Simulation summary

compound & case & method & remark & quadrupole coupling C_Q of ¹⁷O [MHz] & field-gradient asymmetry η \\
\hline
reduced-density amorphous InGaZnO$_4$ (ρ = 5.24 g cm⁻³) & O atom (bonded to 1 In, 1 Ga and 1 Zn; 3.33 Å from the defect) at interstitial H (charge -1; as H on metal; nearest metals Zn at 1.7 Å, Zn at 1.8 Å, Ga at 3.3 Å, In at 3.5 Å and In at 3.6 Å) & r²SCAN & such values missed their lab check; a learned potential made the glass; usually not the lowest form at this charge; includes a lasting rearrangement of the glass & 4.89 & 0.56 \\